{"compound": "SrIrCoB₂", "space_group": "I-4m2", "method": "r²SCAN", "formation energy from the elements [eV per atom]": -0.47}
{"compound": "Ba₃Cu₆SiGe₂", "space_group": "C2/m", "method": "PBEsol+D3(BJ)", "remark": "doubtful: it includes the strain energy of another functional's geometry", "formation energy from the elements [eV per atom]": -0.23}
{"compound": "BaMgS2", "space_group": "Pnma", "method": "HSE06", "formation energy from the elements [eV per atom]": -1.94}
{"compound": "Sn₂S₃Te", "space_group": "C2/m", "system": "2D form, 1L nanosheet", "method": "r2SCAN+D3(BJ)", "formation energy from the elements [eV per atom]": -0.39}
{"compound": "Sn₂BiSbSe₅", "space_group": "Cm", "method": "PBEsol", "formation energy from the elements [eV per atom]": -0.34}
{"compound": "ScMoB₂", "space_group": "Amm2", "method": "rev-vdW-DF2", "remark": "doubtful: it includes the strain energy of another functional's geometry", "formation energy from the elements [eV per atom]": -0.63}
{"compound": "CdZn2Te3", "space_group": "Imm2", "method": "r2SCAN+D4", "formation energy from the elements [eV per atom]": -0.54}
{"compound": "orthorhombic CuGeO₃", "method": "r2SCAN+D3(BJ)", "formation energy from the elements [eV per atom]": -1.39}
{"compound": "MnCu₂Zn₆", "space_group": "C2/m", "method": "HSE06", "remark": "not the ground state; doubtful: it includes the strain energy of another functional's geometry", "formation energy from the elements [eV per atom]": 0.00}
{"compound": "VPd₆Cu₂", "space_group": "C2/m", "method": "r²SCAN", "remark": "doubtful: it includes the strain energy of another functional's geometry", "formation energy from the elements [eV per atom]": -0.15}
{"compound": "AgPd₅InSb", "space_group": "I4mm", "method": "r2SCAN+SOC", "remark": "doubtful: it includes the strain energy of another functional's geometry", "formation energy from the elements [eV per atom]": -0.31}
{"compound": "LaCoAl", "space_group": "C2/m", "method": "r2SCAN-L", "remark": "doubtful: it includes the strain energy of another functional's geometry", "formation energy from the elements [eV per atom]": -0.39}
{"compound": "Ta₂S", "space_group": "P4/nmm", "method": "LDA", "remark": "doubtful: it includes the strain energy of another functional's geometry", "formation energy from the elements [eV per atom]": -0.71}
{"compound": "BaGaSnSb₃", "space_group": "P2₁/m", "method": "PBEsol", "formation energy from the elements [eV per atom]": -0.34}
{"compound": "CdSnZn₂Te₄", "space_group": "C2/m", "method": "optPBE-vdW", "remark": "doubtful: it includes the strain energy of another functional's geometry", "formation energy from the elements [eV per atom]": -0.25}
{"compound": "In₄Al₄As₅Sb₃", "space_group": "Cm", "method": "PBEsol", "formation energy from the elements [eV per atom]": -0.19}
{"compound": "TiW₃", "space_group": "R-3m", "method": "HSE06", "remark": "doubtful: it includes the strain energy of another functional's geometry", "formation energy from the elements [eV per atom]": -0.02}
{"compound": "IrSi", "space_group": "P2₁/c", "method": "r²SCAN", "formation energy from the elements [eV per atom]": -0.67, "measured": "IrSi (Pnma): formation enthalpy -134 kJ/mol (298 K)"}
{"compound": "Ti₄Ru₅Si", "space_group": "P4/mmm", "method": "HSE06", "remark": "doubtful: it includes the strain energy of another functional's geometry", "formation energy from the elements [eV per atom]": -1.00}
{"compound": "FeRu₂Ir₈", "space_group": "Cm", "method": "MACE-MPA-0 (machine-learned potential)", "remark": "not the ground state", "formation energy from the elements [eV per atom]": -0.03}
{"compound": "Zr₃AuC", "space_group": "Cmcm", "method": "PBEsol", "formation energy from the elements [eV per atom]": -0.72}
{"compound": "InGa3Al2N6", "space_group": "C2", "method": "r²SCAN", "formation energy from the elements [eV per atom]": -0.85}
{"compound": "Fe₂Ni₃", "space_group": "C2/m", "method": "optB86b-vdW", "remark": "doubtful: it includes the strain energy of another functional's geometry", "formation energy from the elements [eV per atom]": -0.03}
{"compound": "MgMn₂Cl₆", "space_group": "C2/m", "method": "vdW-DF2", "remark": "not the ground state", "formation energy from the elements [eV per atom]": -1.61}
{"compound": "CaIr₂Zn₄", "space_group": "I4/mmm", "method": "PET-OMAD-S (machine-learned potential)", "formation energy from the elements [eV per atom]": -0.29}
{"compound": "In2SnGeGa2Te6", "space_group": "Amm2", "method": "PBEsol", "formation energy from the elements [eV per atom]": -0.20}
{"compound": "TaVO₅", "space_group": "P4/n", "method": "PBEsol", "formation energy from the elements [eV per atom]": -2.66}
{"compound": "TaV₃Pt₄", "space_group": "Fmm2", "method": "MS0", "remark": "doubtful: it includes the strain energy of another functional's geometry", "formation energy from the elements [eV per atom]": -0.71}
{"compound": "Pt₅Sn₂", "space_group": "P4/mmm", "method": "LDA", "remark": "doubtful: it includes the strain energy of another functional's geometry", "formation energy from the elements [eV per atom]": -0.34}
{"compound": "Mn₂CrGeN", "space_group": "I4/mcm", "method": "r²SCAN", "remark": "doubtful", "formation energy from the elements [eV per atom]": -0.24}
{"compound": "Ag₂AuVSe₄", "space_group": "P-42m", "method": "PBEsol", "formation energy from the elements [eV per atom]": -0.26}
{"compound": "Cu₂ZnSiTe₂Se₂", "space_group": "P1", "method": "HSE06", "formation energy from the elements [eV per atom]": -0.41}